Simulation summary

| Crystal | Space group | Case | Theory | Remark | Result |
|---|---|---|---|---|---|
| reaction Mo(C6H6)2* → Mo(cyclo[CCHCHCHCHCH])(C6H6)* + H* on Mo(110) precovered with 1.7 C6H6 per nm² | - | surface cell area 1.75 nm² | rev-vdW-DF2 | this method missed its lab check on clean surfaces' barriers; any barrier to entering the layer is left out | transition-state energy referenced to the vapour-phase reactant -0.82 eV |
| amorphous In-Ga-Zn oxide (In:Ga:Zn = 2:3:1) | - | In atom (neighbours O at 2.09, 2.12, 2.18, 2.19 and 2.26 Å; nearest metal Ga at 3.09 Å; 4.0 Å from the defect) at an O vacancy (charge +1; the missing O was bonded to 1 In, 2 Ga and 1 Zn; nearest metals Ga at 1.8 Å, Ga at 2.3 Å, In at 2.3 Å, Zn at 2.8 Å and Ga at 3.4 Å) | LAK on r2SCAN geometries | not checked against measurements; a learned potential made the glass; the isotropic part lacks core polarization; this form is never the stable one in HSE06 | isotropic hyperfine interaction with the indium-115 nucleus 36.5 MHz; principal value of A(¹¹⁵In) with the smallest magnitude 36.1 MHz; ¹¹⁵In hyperfine interaction along the principal axis of second-strongest coupling 36.4 MHz; largest-magnitude principal value of the ¹¹⁵In hyperfine tensor 37.1 MHz |
| a-Ta2O5 (4.7 OH/nm²) | - | reaction Ru(tmm)(CO)3 → Ru(tmm)(CO)2* + CO (Ru(tmm)(CO)3 = tricarbonyl(trimethylenemethane)ruthenium), 1.27 nm² supercell | HSE06-D3(BJ)//r2SCAN+rVV10 | r2SCAN+rVV10 missed its lab check on barriers; one patch of a glass that a learned potential made; the slab has a lower form | activation energy Ea referenced to the adsorbed state 1.76 eV; energy of the transition state with respect to the separated reactants 0.64 eV |
| conversion of H2O and Si(OH)(OSiH3)3 to SiH3(OH) and Si(OH)2(OSiH3)2 in an aqueous medium | - | non-ionized species at 1 mol·L⁻¹ in pure water, solvent not modeled explicitly | LC-ωPBE-D3(BJ)/SMD//B3LYP-D4 | checked against only a few measurements | ΔrG(25 °C) 7.3 kJ mol⁻¹ |
| a parallel bilayer of BN in Ab Ab stacking | - | under a vertical pressure of 4 GPa, sites lettered from the bottom, anions in capitals | rev-vdW-DF2 | not checked against measurements; sensitive to the choice of valence shells | energy (enthalpy) relative to Ab Bc stacking 60.91 meV per unit cell; vdW gap d_vdW (atomic plane to atomic plane) 3.277 Å |
| gas-phase dissociative electron attachment e⁻ + SbH2(OiPr) → SbH2⁻ + OiPr | - | - | CCSD(T)//ωB97X-D3(BJ) | not checked against measurements | thermochemical threshold Eth(0 K) 1.53 eV |
| a-In–Ga–Zn–O with cation ratio In:Ga:Zn = 1:2:1 | - | O atom (bonded to 1 In and 2 Ga; 3.89 Å from the defect) at interstitial H (charge -1; as H on metal; nearest metals Zn at 1.8 Å, In at 1.9 Å, Zn at 2.8 Å, Ga at 3.0 Å and Zn at 3.2 Å) | LAK on r2SCAN geometries | such values missed their lab check; a learned potential made the glass; usually not the lowest form at this charge; includes a lasting rearrangement of the glass | C_Q (e²qQ/h) of ¹⁷O 5.05 MHz |
| a-In–Ga–Zn–O with cation ratio In:Ga:Zn = 1:3:2 | - | Zn atom (bonded to 4 O; 3.15 Å from the defect) at interstitial H (charge +1; as a hydroxyl; nearest metals Ga at 2.3 Å, Zn at 2.7 Å, In at 2.7 Å, Ga at 2.9 Å and In at 2.9 Å) | HSE06 on r2SCAN geometries | such values missed their lab check; a learned potential made the glass | ⁶⁷Zn NMR quadrupolar coupling parameter C_Q -21.0 MHz |
| gas-phase reaction Al(N(CH3)2)Cl2 → AlHCl2 + CH3NCH2 | - | - | optB88-vdW//PBE0-D3(BJ) | not checked against measurements | molar reaction enthalpy at 298 K 171.0 kJ mol⁻¹ |
| monoclinic HfO2 | P21/c | C on O's site next to C on O's site, charge -1, at a 4-fold site of O and a 3-fold site of O, C1 symmetry, local vibrational mode: the only one, mainly a stretch of C-C | PBEsol at r2SCAN's lattice | its lab check passed, but had no case like this | harmonic frequency 1097 cm^-1 |
| clean Co(0001) | - | reaction MoF6 → MoF5* + F*, 0.84 nm² supercell | optB88-vdW//r2SCAN+rVV10 | r2SCAN+rVV10 missed its lab check on barriers | activation energy Ea referenced to the adsorbed state 0.72 eV; energy of the transition state with respect to the separated reactants -0.71 eV |
| F-terminated Si(100)-(2×1), one F per dimer atom | - | etch step (*Si)SiF3 + H(g) → *Si• + SiHF3(g) (H• breaking the last Si-Si back bond; once the site has reacted with 2 F2), 1.18 nm² surface cell | HSE06-D3(BJ)//r2SCAN+rVV10 | not checked against measurements | adsorption energy before reaction (negative if bound) -0.01 eV; overall reaction energy, separated reactants to separated products -1.63 eV; energy of the adsorbed products relative to the separated reactants, before desorption -2.07 eV; desorption energy (E_des) of the gas-phase product 0.44 eV |
| gaseous ScCl3(OMe2) | - | name: trichloro(dimethyl ether)scandium | binary-encounter-Bethe (BEB) theory on Hartree-Fock orbitals with an ωB97M-V threshold | not checked against measurements; Hartree-Fock's electronic state may differ from DFT's | maximum total electron ionization cross section σ_max 18.9 Å²; electron energy E_max at peak ionization cross section 75 eV |
| gas-phase dissociative electron attachment e⁻ + tBuCOOH → (CH3)3CCO + OH⁻ | - | parent molecule: pivalic acid | ωB97M-V//ωB97X-D3(BJ) | not checked against measurements | thermochemical threshold Eth(0 K) 2.92 eV |
| K in place of Pb at the head-to-tail 90° domain wall on (101) in tetragonal PbTiO3 | - | charge -1, defect at (0, 0, 0) of the non-polar parent's cell, one defect per 89 Å² of wall | r2SCAN on r2SCAN+rVV10 geometries | not checked against measurements; the periodic cell distorts the wall's potential step; uncorrected for its images' field, which can attract the wall; a lower bound | overall energy barrier for the domain wall to pass the defect, easier direction 0.131 eV; highest overall energy barrier for domain-wall motion past the defect in the harder direction 0.188 eV |
| conversion of aqueous [Zn(H2O)6]²⁺ to [Zn(C2H3O2)(H2O)5]⁺ by uptake of C2H3O2⁻ and loss of H2O | - | ligand, in any protonation state: acetate | ωB97M-V/SMD//B3LYP-D4 with 12 explicit outer waters plus a DLPNO-CCSD(T) correction found without them | the same calculation in ωB97M-V/SMD missed its lab check; the method's mean absolute error on like measurements is 2.3 log units | common logarithm of the equilibrium binding constant at 25 °C 2.9 |
| cubic intermetallic NiAl | Pm-3m, No. 221 | slip by 1/2[1-11] on (110), ε⊥ = −3% (tension positive), energies as enthalpies at the resulting constant normal stress | RPBE on r2SCAN geometries | not checked against measurements | γus (normal relaxation only) 955 mJ/m²; generalized stacking fault energy (GSFE) at the end of the slip path, relaxed only normal to the fault plane 830 mJ/m² |
| gaseous ReCl5 | - | - | ωB97M-V//PBE0-D3(BJ) | - | EBS(MS = 0) − E(S = 1) 30.5 kJ mol⁻¹ |
| hydroxylated ZrO2(-111) in the monoclinic phase, with 4.5 bridging OH/nm² | - | MoO2Cl2 adsorbed on a full inhibitor layer of butanal (bound by butanal + H* → C4H9O*; 3.0 per nm²), 1.33 nm² supercell | r2SCAN+rVV10 | it binds more strongly between the inhibitors | d(Mo_mol···O_inh), shortest 2.52 Å; shortest adsorbate–surface O–Zr distance (O of the adsorbate, Zr of the surface) 2.19 Å; shortest adsorbate–surface Mo–O distance (Mo of the adsorbate, O of the surface) 1.91 Å; z-position of the precursor Mo relative to the top heavy atom of the undisturbed layer -2.6 Å; net Bader charge of the adsorbed molecule -0.34 e |
| tetragonal (P42/nmc) HfO2 with Sm on 6.25% of the cation sites and compensating vacancies on 1.56% of the O sites | - | stress-free, one quasi-random Hf30Sm2O63 cell | DFT (PBEsol) | the same calculation in r2SCAN+rVV10 missed its lab check; the tetragonal cell is distorted, and is tetragonal only on average | average clamped static dielectric constant 35.9; lowest eigenvalue of the clamped static dielectric tensor 22.7; intermediate principal static dielectric constant at constant strain 38.1; largest principal low-frequency dielectric constant, clamped (fixed strain) 46.8 |
| the gas-phase dissociative ionization e⁻ + CoClBr → CoCl + Br⁺ + 2 e⁻ | - | - | CCSD(T)//ωB97X-D3(BJ) | not checked against measurements; spin-contaminated | thermochemical threshold Eth(0 K) 15.51 eV |
| osbornite (TiN) | - | silver-on-titanium substitution paired with a titanium-site vacancy, in the lowest-energy configuration along its migration path | r2SCAN meta-GGA | a rival form or path lies close; not checked against measurements | defect relaxation volume 3.7 Å^3 |
| aqueous oxidation of the Si-Si bond of Si(SiH3)(NH2)(OH)-SiH3 (a cluster model of silicon with nitrogen) by H2O2 | - | explicit solvation by 3 extra waters, 1 molar etchant, oxidation in more than one elementary step | ωB97M-V/SMD//B3LYP-D4 | this method missed its lab check | ΔG‡ component at 25 °C from the electronic energy in vacuum -24.6 kJ mol⁻¹; solvation part of ΔG_act (continuum model, T = 25 °C) 34.8 kJ mol⁻¹; zero-point component ΔE_ZPE of the Gibbs activation energy at 25 °C -0.9 kJ mol⁻¹; thermal enthalpy term in the activation free energy at 25 °C -7.3 kJ mol⁻¹; entropic barrier −TΔS‡ at 25 °C 67.0 kJ mol⁻¹ |
| SnO2 (P42/mnm) with Ce on 6.25% of the Sn sites (1.7×10²¹ cm⁻³) | - | periodic array of neutral dopants, at the undoped r2SCAN lattice, no spin-orbit coupling | LAK on r2SCAN geometries | not checked against measurements | EV(doped) − EV(undoped) with the host cores aligned -0.016 eV; retained spectral weight at the valence band maximum (VBM) 98 %; Ce contribution to the valence band maximum 0.0 %; host-core-aligned shift of the conduction band minimum (CBM) with doping 0.361 eV; fraction of spectral weight preserved at the conduction band edge 86 %; percentage contribution of cerium to the conduction band minimum (CBM) 0.4 % |